Simulation summary

DFT (PBE) predicts that a Ba atom occupying an Y lattice site (site 2 of 3) in ordered Y3Sc0.5In0.5N4 in No. 12 (1 of 12 replaced) has an energy of substitution of 5.47 eV.
optB88-vdW predicts that Sb substituting for In in rock-salt InN in Fm-3m (1 in 16) (remark: doubtful: it includes the strain energy of another functional's geometry) has an energy of substitution of 1.39 eV.
DFT (PBEsol) gives Au substituting for Pd in ThPd in Pnma (1 in 16) an energy of substitution of 0.21 eV.
r2SCAN meta-GGA gives a Sb atom occupying a Sn lattice site (site 2 of 2) in ordered Sn0.75Ge0.25O2 in No. 65 (1 of 6 replaced) (remark: doubtful: it includes the strain energy of another functional's geometry) an energy of substitution of 1.95 eV.
DFT (PBEsol) gives an As atom occupying a Si lattice site in ordered PdNiSi0.5Ge1.5 in No. 6 (1 of 4 replaced) an energy of substitution of 0.54 eV.
r2SCAN meta-GGA predicts that a Bi atom occupying a Ti lattice site in alpha-PbO2-type TiO2 (1 of 8 replaced) has an energy of substitution of 7.81 eV.
DFT-LDA predicts that a Bi atom occupying a Te lattice site in MoSeTe in No. 187 (1 of 8 replaced) (remark: doubtful: it includes the strain energy of another functional's geometry) has an energy of substitution of 1.29 eV.
r2SCAN meta-GGA predicts that a P atom occupying a Si lattice site (site 2 of 3) in NbSi3C4 in No. 156 (1 of 12 replaced) has an energy of substitution of 1.01 eV.
DFT (PBE) predicts that a Si atom occupying a P lattice site (next to 4 Nb and 2 Ta) in ordered Ta0.5Nb0.5P in No. 44 (1 of 18 replaced) (remark: doubtful: it includes the strain energy of another functional's geometry) has an energy of substitution of 1.53 eV.
DFT (PBEsol) gives a Sn atom occupying a Hf lattice site (next to 4 C and 2 N) in Hf4C3N in No. 221 (1 of 16 replaced) (remark: doubtful) an energy of substitution of 5.97 eV.
PET-OMat-S (machine-learned potential) predicts that a Zr atom occupying a Sc lattice site in ScCd3 in No. 194 (1 of 6 replaced) has an energy of substitution of 0.55 eV.
DFT (PBE) predicts that a Se atom occupying a S lattice site (site 2 of 2) in 4H-ZnS in No. 186 (1 of 16 replaced) (remark: doubtful: it includes the strain energy of another functional's geometry) has an energy of substitution of 0.27 eV.
SevenNet-l3i5 (machine-learned potential) gives a Re atom occupying a Ta lattice site in AgTaS3 in No. 63 (1 of 6 replaced) an energy of substitution of 2.85 eV.
PET-MAD-S 1.6 (machine-learned potential) gives a Ga atom occupying an Al lattice site in RuAl in No. 123 (1-in-16 doping, with -2.4% equibiaxial strain parallel to (001)) an energy of substitution of 0.76 eV.
PET-OMat-S (machine-learned potential) predicts that a Sn atom occupying a Ga lattice site in beta-GaS (1-in-16 doping, with +1% equibiaxial strain parallel to (0001)) (remark: doubtful: it includes the strain energy of another functional's geometry) has an energy of substitution of 1.32 eV.
DFT (PBE) gives Ga substituting for Ge (6-fold site) in ZrGe3Si2N8 in Imm2 (1 in 6) an energy of substitution of 0.90 eV.